Computed values

We ran RPBE ΔSCF on r²SCAN+rVV10 geometries on a surface Cu atom (bonded to 8 Cu, and to O of the adsorbate; level with the adsorbate-free surface's top heavy atom; one of 4 alike) beside the adsorbed product of the step H2O → OH* + H* (H2O dissociates at a bond to H) on clean Cu(100) (at a coverage of 0.99/nm²) (remark: the product may have lower forms) and found that its Cu 2p3/2 BE (vs. EF, one-point calibration to experiment) is 932.38 eV and its Cu 2p3/2 binding energy shift relative to the substrate peak is -0.43 eV. When peracetic acid (PAA) oxidation of the Si–Si bond of the Si model cluster SiF3–SiH2SiH3 in aqueous solution (3 additional explicit water molecules, 1 M etchant, stepwise oxidation) is calculated with PBE0-D3(BJ)/SMD//B3LYP-D4 (remark: this method missed its lab check; the change with temperature is unreliable), the log10(k_Eyring/s⁻¹) per bond at 80 °C with 1 mol/L etchant is 6.1. We ran rev-vdW-DF2//r²SCAN+rVV10 on the reaction 1/2 Cl2(g) → Cl(surface) on initially bare Pd(111), after adsorbing 15.3 Cl per nm² (0.79 nm² cell) (remark: r2SCAN+rVV10 missed its lab check; a rebuilt layer, which a real surface needn't reach; its electronic state is in doubt; r2SCAN+rVV10's magnetism here may be an artefact) and found that its avg. reaction energy, zero to current coverage is -1.09 eV and its average reaction energy from 11.5 per nm² to this coverage is -0.58 eV. We ran rev-vdW-DF2 on C2H5 on F-precovered Rh(111) (9.9 F/nm²) (simulation cell of 1.01 nm² in the surface plane) (remark: this method missed its lab check on clean surfaces) and found that its formation energy relative to CH4(g) and H2(g) is 0.84 eV and its adsorption energy penalty vs. the clean surface (positive = weaker binding) is -0.10 eV. We ran ωB97X-D3(BJ) on gaseous Co(vtms)(CO)2(NO)⁺ (doublet, cation of: dicarbonyl(nitrosyl)(vinyltrimethylsilane)cobalt) and found that its smallest C-Co-vtms angle is 101 degrees, its largest C-Co-vtms angle is 104 degrees and its N-Co-vtms angle is 136 degrees. When the Mg_Si-C_i complex in 4H-carborundum [#186] (k-type Si site, M = 0 μB (q = +2), M = 1 μB (q = +1), metastable structure at q = +1) is calculated with HISS (remark: the same atoms are lower as another defect; such values missed their lab check), the classical (Franck-Condon) emission energy for radiative electron capture at charge +2 is 1.81 eV, the E_opt (vertical), electron photoionization to the conduction band from charge +1 is 3.13 eV, the vertical emission energy for radiative hole capture at charge state +1 is 0.55 eV and the vertical photoionisation energy for hole release from charge state +2 is 1.87 eV. We ran DD-PBE0 on HSE06 geometries on the C_As-Vac_As complex in gallium(III) arsenide (GaAs) (charge -1, spin 1/2, about C1 symmetry, nucleus: As with 4 Ga at 2.44 to 2.49 Å, 2.49 Å from the atom with the most spin) (remark: this charge is never the stable one; the isotropic part lacks core polarization) and found that its A_iso(⁷⁵As) is 112 MHz and its ⁷⁵As anisotropic HFCC (A∥ − A_iso)/2 is 15.5 MHz. When the Ca_Al-Cu_i complex in alpha-aluminium oxide (global-minimum configuration found for each charge state) is calculated with r2SCAN (remark: not checked against measurements), the charge-state transition level (2+/1+) referenced to the VBM is 0.85 eV, the linear pressure coefficient of ε(+2/+1) − E_VBM is -11 meV/GPa and the d(EC − ET)/dp, +2/+1 level is 60 meV/GPa. When the Ga_Sn-N_O complex in rutile stannic oxide [#136] (charge -1, spin 1/2, about C2v symmetry, nucleus: O with 3 Sn at 2.04 to 2.09 Å, 2.71 Å from the atom with the most spin) is calculated with HSE06, the principal component of A(¹⁷O) with the smallest absolute value is 4.36 MHz, the ¹⁷O A-tensor eigenvalue of intermediate magnitude is 7.23 MHz, the principal component of A(¹⁷O) with the largest absolute value is 8.01 MHz and the core spin-polarisation contribution to A_iso(¹⁷O) is 0.02 MHz. We ran HSE06 on r²SCAN geometries on Ca-doped InAs (F-43m, 6.25% of In sites substituted, 1.1×10²¹ cm⁻³) (periodically repeated neutral impurity, at the pure host's r2SCAN+rVV10 lattice constants, SOC not included) (remark: not checked against measurements) and found that its ΔE_VBM (doped minus undoped, host cores aligned) is 0.020 eV, its retained spectral weight at the valence band maximum (VBM) is 96 %, its Ca contribution to the valence band maximum is 2.5 %, its CBM shift upon doping, with host-core alignment is 0.253 eV, its fraction of spectral weight preserved at the conduction band edge is 87 % and its proportion of the CBM wavefunction residing on Ca is 0.4 %. We ran harmonic transition-state theory on optB88-vdW//rev-vdW-DF2 on CF2C(O)CC(CF3)O* → CF2C(O)CC(CF2)O* + F* on η2-CuAl(001) (Al/Cu-terminated, axis convention b < c < a) (remark: the same calculation in rev-vdW-DF2 missed its lab check on barriers) and found that its log10 of the forward rate coefficient in s⁻¹ at 200 °C is 8.9, its log10 of the forward rate coefficient in s⁻¹ at 300 °C is 9.5, its log10 of the forward rate coefficient in s⁻¹ at 400 °C is 10.0 and its log10 of the reverse rate coefficient in s⁻¹ per surface site at 300 °C, for unit coverages of the reacting species is -3.7. When the band of the S-H stretch of hydrogen-bonded SH2 bonded to Zn (the higher in wavenumber of 2 such; one mode per cell) at the reacting site after the step S-H* + MoO2Cl2 → S-MoO2Cl* + HCl on one-third dissociated H2S monolayer on zinc-blende ZnS(110) (one molecule per surface Zn, fragments SH and H) (lateral cell size 1.2 nm²) is calculated with PBEsol (remark: the product may have lower forms), the harmonic frequency ω is 2190 cm^-1. When the reaction Cu(SMe2)* + Cl* → Cu vacancy + CuCl(SMe2)(g) at a top Cu atom (originally bonded to 3 Cl) on (110) facet of CuCl (lateral cell area of 1.60 nm²) is calculated with r²SCAN+rVV10 (remark: not checked against measurements; the whole slab distorted, so it may not be the real surface), the desorption energy of the volatile etch product is 2.03 eV. When I bound to the C vacancy in cubic tantalum monocarbide (TaC) [#225] (I adjacent to 6 Ta and 12 C) is calculated with r2SCAN (remark: not checked against measurements; the small cell strains the interstitial, raising its energy; the small cell strains the trapped impurity, raising its energy), the Eb of interstitial I to the vacancy (no ZPE, Eb > 0 for attraction) is 5.33 eV and the binding energy Eb between the vacancy and the I interstitial (zero-point vibrations included, positive if binding is favourable) is 5.33 eV. We ran r²SCAN+rVV10 on the removal of one surface atom as ZrBr4(g) on initially bare monoclinic ZrO2(-111), after adsorbing 5.3 HBr per nm² (1.33 nm² cell) (remark: not checked against measurements; a rebuilt layer, which a real surface needn't reach; an upper bound) and found that its lowest-energy removal cost among the sites examined, any ligands taken off the surface is 6.29 eV. We ran HSE06 on r²SCAN geometries on a Ga atom (bonded to 5 O at 1.86 to 2.25 Å) in amorphous oxide with a metal composition of In:Ga:Zn = 2:1:3 (non-defective cell, melt-quench realization 4) (remark: such values missed their lab check; a learned potential made the glass) and found that its C_Q(⁷¹Ga) is -12.4 MHz. When an added Y atom in a-In2O3 (in charge state +3, EF = (E_VBM + E_CBM)/2, averaged over the most favourable site per cell) is calculated with r2SCAN (remark: not checked against measurements; a learned potential made the glass), the E_sol vs. bulk Y is -8.61 eV and the dissolution energy with respect to a free Y atom is -12.72 eV. When the gas-phase ligand-exchange reaction HfI4 + In(CH3)3 → Hf(CH3)I3 + In(CH3)2I is calculated with transition-state theory with Eckart tunneling on PBE0-D3(BJ)//ωB97X-D3(BJ) (remark: not checked against measurements; overstated, as the saddle lies below the reactants), the log10 of the high-pressure-limit rate constant (cm³ molecule⁻¹ s⁻¹) at 100 °C is -13.3, the log10 of the high-pressure-limit rate constant (cm³ molecule⁻¹ s⁻¹) at 200 °C is -13.7, the log10 of the high-pressure-limit rate constant (cm³ molecule⁻¹ s⁻¹) at 300 °C is -14.0 and the log10 of the high-pressure-limit rate constant (cm³ molecule⁻¹ s⁻¹) at 400 °C is -14.1. When an Al atom (bonded to 3 N, and to O of the surface) of intact adsorbed Al(NEt2)3 on hydroxylated α-cristobalite SiO2(101) (single silanols, 4.9 OH/nm²) (at a coverage of 0.61/nm²) is calculated with r²SCAN on r²SCAN+rVV10 geometries (remark: at best metastable, as a reacted form is lower), the Q_Bader of Al (ground state) is 2.42 e, the final-state Bader charge of Al, including the core-hole charge is 2.73 e and the adsorbate Bader electron gain in the core-hole state (overstates charge transfer) is 0.15. When the Ga_Hf-N_O complex in ordered Hf0.5Zr0.5O2 [#7] (polar orthorhombic phase, Hf and Zr in alternate (001) planes, charge +3, spin 1/2, on the O site with 1 Hf and 2 Zr at a mean 2.11 Å, about C1 symmetry, nucleus: Zr with 7 O at 2.03 to 2.36 Å, 3.31 Å from the atom with the most spin) is calculated with PBEsol on HSE06 geometries, the ⁹¹Zr quadrupole coupling constant CQ is -50.5 MHz and the spin-up minus spin-down electron count in the atom's Voronoi cell is 0.014 electrons. When the product complex of the gas-phase ligand exchange Ru(acac)2(CO)2 + Al(CH3)2Cl → Ru(acac)Cl(CO)2 + Al(acac)(CH3)2 (singlet; acac: acetylacetonate) is calculated with ωB97X-D3(BJ), the separation of the aluminum and oxygen atoms between which the reaction forms a bond is 1.94 Å and the Mayer bond order of the Al–O bond formed in the reaction is 1.02. We ran r²SCAN+rVV10 on r²SCAN geometries on an extra Co atom in amorphous SiO2 with one OH group per six Si (charge state +1, averaged over cells) (remark: not checked against measurements; the glass is a bond-switching model) and found that its migration barrier over 10 Å from the lowest-energy site is 0.89 eV. When a Ga atom (bonded to 5 O; 2.89 Å from the defect) at an O vacancy holding one H (charge -1; as H on metal; the missing O was bonded to 2 Ga; nearest metals Ga at 1.9 Å, Ga at 2.3 Å, Zn at 2.6 Å, Ga at 2.9 Å and Zn at 3.0 Å) in amorphous In-Ga-Zn oxide (In:Ga:Zn = 1:4:1) is calculated with r2SCAN (remark: not checked against measurements; a learned potential made the glass; metals trap two of the electrons, and in HSE06 such forms are almost never as stable as charge +1; without the cell's charged background, about 0.2 eV higher per unit of positive charge; with the core hole its sign may differ), the initial-state ΔBE(Ga 1s) vs. the Ga mean in the defect-free film is -0.25 eV and the initial-state ΔBE(Ga 1s) vs. the same atom without the defect is -0.28 eV. When a Ga atom (bonded to 4 O; 2.95 Å from the defect) at an O vacancy holding two H (charge +2; as one H on metal and a hydroxyl; the missing O was bonded to 3 Ga; nearest metals Ga at 1.8 Å, Ga at 2.3 Å, Ga at 2.7 Å, Ga at 3.0 Å and Ga at 3.0 Å) in a-In-Ga-O (cation ratio In:Ga = 1:2) is calculated with r2SCAN (remark: such values missed their lab check; a learned potential made the glass), the C_Q(⁷¹Ga) is 22.5 MHz and the EFG asymmetry parameter η is 0.46.